First-principles data

gaseous MgH(NiPr2), name: (diisopropylamido)hydridomagnesium / binary-encounter-Bethe (BEB) theory on Hartree-Fock orbitals with an ωB97M-V threshold (remark: not checked against measurements) / total electron ionization cross section at 50 eV 20.4 Å² / total electron ionization cross section at 70 eV 21.4 Å² / total electron ionization cross section at 100 eV 20.7 Å² / total electron ionization cross section at 200 eV 16.2 Å² / total electron ionization cross section at 500 eV 9.38 Å² / total electron ionization cross section at 1000 eV 5.66 Å²
gaseous SiMe2(OEt), name: ethoxodimethylsilicon / binary-encounter-Bethe (BEB) theory on G0W0 levels//ωB97X-D3(BJ) (remark: not checked against measurements) / total electron ionization cross section at 50 eV 16.7 Å² / total electron ionization cross section at 70 eV 17.6 Å² / total electron ionization cross section at 100 eV 17.0 Å² / total electron ionization cross section at 200 eV 13.4 Å² / total electron ionization cross section at 500 eV 7.78 Å² / total electron ionization cross section at 1000 eV 4.69 Å²
gaseous Mo(NtBu)(NMe2), name: (tert-butylimido)(dimethylamido)molybdenum / binary-encounter-Bethe (BEB) theory on G0W0 levels//ωB97X-D3(BJ) (remark: not checked against measurements) / total electron ionization cross section at 50 eV 28.4 Å² / total electron ionization cross section at 70 eV 29.6 Å² / total electron ionization cross section at 100 eV 28.6 Å² / total electron ionization cross section at 200 eV 22.5 Å² / total electron ionization cross section at 500 eV 13.1 Å² / total electron ionization cross section at 1000 eV 7.91 Å²
gaseous Rh(CO)(CNMe), name: carbonyl(methyl isocyanide)rhodium / binary-encounter-Bethe (BEB) theory on G0W0 levels//ωB97X-D3(BJ) (remark: not checked against measurements) / total electron ionization cross section at 50 eV 16.7 Å² / total electron ionization cross section at 70 eV 17.6 Å² / total electron ionization cross section at 100 eV 17.3 Å² / total electron ionization cross section at 200 eV 14.1 Å² / total electron ionization cross section at 500 eV 8.47 Å² / total electron ionization cross section at 1000 eV 5.19 Å²
gaseous TaClBr3, name: tribromochlorotantalum / binary-encounter-Bethe (BEB) theory on G0W0 levels//ωB97X-D3(BJ) (remark: not checked against measurements) / total electron ionization cross section at 50 eV 20.4 Å² / total electron ionization cross section at 70 eV 20.8 Å² / total electron ionization cross section at 100 eV 19.5 Å² / total electron ionization cross section at 200 eV 14.7 Å² / total electron ionization cross section at 500 eV 8.29 Å² / total electron ionization cross section at 1000 eV 4.94 Å²
gaseous Al(NEt2)3, name: tris(diethylamido)aluminium / binary-encounter-Bethe (BEB) theory on G0W0 levels//ωB97X-D3(BJ) (remark: not checked against measurements) / total electron ionization cross section at 50 eV 44.8 Å² / total electron ionization cross section at 70 eV 47.1 Å² / total electron ionization cross section at 100 eV 45.5 Å² / total electron ionization cross section at 200 eV 35.7 Å² / total electron ionization cross section at 500 eV 20.7 Å² / total electron ionization cross section at 1000 eV 12.5 Å²
gaseous InH2(NH3), name: amminedihydridoindium / binary-encounter-Bethe (BEB) theory on G0W0 levels//ωB97X-D3(BJ) (remark: not checked against measurements) / total electron ionization cross section at 50 eV 9.02 Å² / total electron ionization cross section at 70 eV 9.28 Å² / total electron ionization cross section at 100 eV 8.91 Å² / total electron ionization cross section at 200 eV 7.11 Å² / total electron ionization cross section at 500 eV 4.29 Å² / total electron ionization cross section at 1000 eV 2.65 Å²
gaseous Ni(CO)(PF3), name: carbonyl(trifluorophosphine)nickel / binary-encounter-Bethe (BEB) theory on G0W0 levels//ωB97X-D3(BJ) (remark: not checked against measurements) / total electron ionization cross section at 50 eV 11.4 Å² / total electron ionization cross section at 70 eV 13.0 Å² / total electron ionization cross section at 100 eV 13.8 Å² / total electron ionization cross section at 200 eV 12.7 Å² / total electron ionization cross section at 500 eV 8.57 Å² / total electron ionization cross section at 1000 eV 5.54 Å²